r2SCAN predicts that Si on B's site in cubic BAs [F-43m] (charge +1) (remark: such values missed their lab check, which had only other elements) has a ΔEB(B 1s) relative to the perfect crystal (initial state, mean of 11 atoms 3.4 Å from the defect centre) of 0.47 eV.
r2SCAN predicts that boron-site zinc in cubic BN (in the q = -1 charge state) (remark: such values missed their lab check, which had only other elements) has a ΔEB(B 1s) relative to the perfect crystal (initial state, mean of 12 atoms 2.6 Å from the defect centre) of -0.76 eV.